Computed values

Compound, Space group, Theory, Result
SnV₃Br₈, R3̄m, r2SCAN+U+rVV10, average Sn Bader charge 1.18 e; average V Bader charge 1.35 e; average Br Bader charge -0.65 e
Ir₂AuZn₄, Cmmm, DFT (r2SCAN), average Ir Bader charge -0.81 e; average Au Bader charge -0.52 e; average Zn Bader charge 0.53 e